At the r2SCAN level, trigonal Mo2InRbO8 [P-3m1, no. 164] shows a calculated density of 3.83 g/cc, a decomposition energy (negative if stable) of 7 meV per atom and a cohesive energy of 5.23 eV atom⁻¹.
At the r2SCAN level, tetragonal Nb4KO5F [P4/mmm, no. 123] shows a calculated density of 5.83 g/cc, a decomposition energy (negative if stable) of -21 meV per atom, a cohesive energy of 6.33 eV atom⁻¹ and a total DOS at the Fermi energy of 0.18 per eV per atom.
According to r2SCAN, SrAl2O4 [C2] has a calculated density of 3.54 g/cc, a decomposition energy (negative if stable) of 15 meV per atom and a cohesive energy of 6.21 eV atom⁻¹.
At the r2SCAN level, hexagonal Pt5Th3 [P-62m, no. 189] shows a calculated density of 15.76 g/cc, a decomposition energy (negative if stable) of 4 meV per atom, a cohesive energy of 7.10 eV atom⁻¹ and a total DOS at the Fermi energy of 0.46 per eV per atom.
According to r2SCAN, Nb2Cu2Be15 [R-3m] has a calculated density of 4.24 g/cc, a decomposition energy (negative if stable) of 2 meV per atom, a cohesive energy of 4.30 eV atom⁻¹ and a total DOS at the Fermi energy of 0.21 per eV per atom.
At the r2SCAN level, hexagonal Pt8LaCaB2 [P6/mmm, no. 191] shows a calculated density of 14.88 g/cc, a decomposition energy (negative if stable) of -22 meV per atom, a cohesive energy of 6.15 eV atom⁻¹ and a total DOS at the Fermi energy of 0.31 per eV per atom.
According to r2SCAN, tetragonal CuMnZr4 [I422, no. 97] (ISPIN = 1) has a calculated density of 7.02 g/cc, a cohesive energy of 4.94 eV atom⁻¹ and a total DOS at the Fermi energy of 1.299 per eV per atom.
According to r2SCAN+rVV10, Ba3Bi2O8 [R-3m] has a calculated density of 6.71 g/cc, a decomposition energy (negative if stable) of 117 meV per atom and a cohesive energy of 4.63 eV atom⁻¹.
According to r2SCAN, antiperovskite CdNi3N has a calculated density of 9.03 g/cc, a decomposition energy (negative if stable) of -88 meV per atom, a cohesive energy of 4.06 eV atom⁻¹ and a total DOS at the Fermi energy of 0.50 per eV per atom.
At the r2SCAN+rVV10 level, hexagonal NaRb2P [P6_3/mmc, no. 194] shows a calculated density of 2.82 g/cc, a decomposition energy (negative if stable) of -17 meV per atom and a cohesive energy of 1.96 eV atom⁻¹.
According to r2SCAN, tetragonal Nb5H4 [I4/m, no. 87] has a calculated density of 7.65 g/cc, a decomposition energy (negative if stable) of 27 meV per atom, a cohesive energy of 4.85 eV atom⁻¹ and a total DOS at the Fermi energy of 0.20 per eV per atom.
At the r2SCAN level, Ba3Ru2O9 [R-3c] shows a calculated density of 6.26 g/cc, a decomposition energy (negative if stable) of -18 meV per atom, a cohesive energy of 5.20 eV atom⁻¹ and a total DOS at the Fermi energy of 0.48 per eV per atom.